{"compound": "As2 Ga2 In1 P1", "space_group": "P3m1", "system": "+3% biaxial strain in the (0001) plane, other dimensions held", "method": "N12-SX", "calculated lowest direct band-gap energy E_dir [eV]": 0.778}
{"compound": "Al1 In1 Ir2 Zr2", "space_group": "P-6m2", "method": "DFT-HSE06", "calculated band-gap energy [eV]": 0.00}